Q: What does Hartree-Fock give for neutral interstitial H in InMnGaF$_6$ in P312 (calculated in a cell of 27 atoms)?
A: The net spin magnetic moment per cell is 14 μB and the largest local spin magnetic moment μ$_{spin}$ is 4.580 μB.

Task: estimate the DFT-r2SCAN result for a neutral Ni-site vacancy in FeCoPdNi in P4mm (32-atom simulation cell, with respect to the elemental phases) (remark: doubtful: it includes the strain energy of another functional's geometry).
Answer: formation enthalpy 1.51 eV

Q: What does BEEF-vdW give for the orthorhombic inverse perovskite Sr$_3$SiO (100) surface (14.1-Å-thick slab)?
A: The E$_{vac}$ − E$_{VBM}$ is 2.20 eV.

Q: What does MACE-MPA-0 (machine-learned potential) give for FeZn2 in I41/amd?
A: The elastic modulus C$_{44}$ is 72.02 GPa, the Poisson's ratio from the Hill-averaged bulk and shear moduli is 0.318, the longitudinal wave speed c$_L$ in a polycrystal is 4.726 km/s, the transverse sound velocity v$_t$ of the polycrystalline aggregate is 2.439 km/s and the θ$_D$ from the mean sound velocity is 343.4 K.

Q: What does DFT-HSE06 give for a neutral Al-site vacancy (site 3 of 4) in In$_2$Al$_4$P$_5$As in P3m1 (48-atom simulation cell, with respect to the elemental phases) (remark: doubtful: it includes the strain energy of another functional's geometry)?
A: The formation enthalpy is 5.37 eV.

Q: What does DFT-PBEsol give for a neutral Ag-site vacancy in CaAu$_{10}$Ag$_2$ in P-1 (26-atom simulation cell, with respect to the elemental phases)?
A: The formation enthalpy is 0.76 eV.

Task: estimate the DFT (LDA) result for a sheet of ThOHCl in R-3m (2 layers thick).
Answer: E$_{vac}$ − E$_{VBM}$ 7.91 eV

Task: estimate the HSEsol+SOC result for the (010) surface of LaBiO2Se in P21/m (8.1 Å film).
Answer: calculated band gap E$_g$ 2.71 eV